Calculated properties

crystal; symmetry; theory; remark; result
Li2ZnSnTe4; I-42m; PBEsol+D3(BJ); -; hole eff. mass (directional harmonic avg.) 0.286 m_e
TiSi3C4; Amm2; DFT-PBEsol; doubtful; hole eff. mass (directional harmonic avg.) 1.317 m_e
Ba4Y3BiO10; P1; DFT-r2SCAN; doubtful; hole eff. mass (directional harmonic avg.) 3.539 m_e
Na2YBiO4; P2/m; DFT-PBEsol; -; "hole eff. mass (directional harmonic avg.) 1.008 m_e; arithmetic mean of the Voigt and Reuss shear moduli 46.43 GPa; aggregate Young's modulus Y (VRH) 116.9 GPa; Poisson's ratio (Voigt–Reuss–Hill average) 0.259; polycrystalline longitudinal elastic wave velocity v_l 4.915 km s⁻¹"
Cs4AuCl3; Pm-3m; DFT (LDA); -; "hole eff. mass (directional harmonic avg.) 0.383 m_e; arithmetic mean of the Voigt and Reuss shear moduli 7.20 GPa; aggregate Young's modulus Y (VRH) 19.05 GPa; elastic tensor component C11 44.15 GPa; elastic tensor component C12 4.84 GPa; elastic tensor component C44 3.10 GPa"
HgGaAlSe4; I-4; DFT-PBEsol; -; "hole eff. mass (directional harmonic avg.) 0.291 m_e; arithmetic mean of the Voigt and Reuss shear moduli 20.10 GPa; aggregate Young's modulus Y (VRH) 50.91 GPa; elastic tensor component C11 51.88 GPa; elastic tensor component C12 23.29 GPa; elastic tensor component C13 30.75 GPa"
CsRbBr4; C2/m; r²SCAN+SOC; doubtful; hole eff. mass (directional harmonic avg.) 1.191 m_e
Mg3Zn3Se4Te2; P3m1; DFT-PBEsol; -; hole eff. mass (directional harmonic avg.) 0.288 m_e